non-crystalline In–Ga–Zn oxide with [In]:[Ga]:[Zn] = 4:1:1, O atom (bonded to 2 In and 1 Zn at 2.06 to 2.20 Å), quenched sample no. 7, free of defects / LAK on r2SCAN geometries (remark: such values missed their lab check; a learned potential made the glass) / ¹⁷O quadrupole coupling C_Q (eQV_zz/h) -2.99 MHz
amorphous In-Ga-Zn oxide (In:Ga:Zn = 2:1:3), O atom (bonded to 1 In, 1 Ga and 2 Zn; 2.81 Å from the defect) at an O vacancy (charge 0; the missing O was bonded to 2 In and 1 Zn; nearest metals Zn at 1.3 Å, In at 2.1 Å, In at 2.2 Å, Ga at 2.9 Å and Ga at 3.0 Å) / LAK on r2SCAN geometries (remark: such values missed their lab check; a learned potential made the glass) / ¹⁷O quadrupole coupling C_Q (eQV_zz/h) 2.04 MHz